Simulation summary

1. delafossite CuInO₂ in R3̄m, under +1.2% shear between [0001] and [11̄00]: HSE06 mean nearest-neighbor separation 1.924 Å, shortest Cu nearest-neighbour distance 1.838 Å, distance from copper to the furthest atom in its first coordination sphere 1.838 Å
2. Cs3Au2Br in Immm, at 4 GPa: HSE06 (remark: without LO-TO splitting) highest phonon wavenumber at q = 0 (without LO–TO splitting) 119 cm-1
3. MoSi2-type Ti2Pd in I4/mmm: r2SCAN E_f -0.5 eV per atom
4. hexagonal ZrO: LDA density of states within about 0.2 eV of the Fermi energy 0.057 states/eV per atom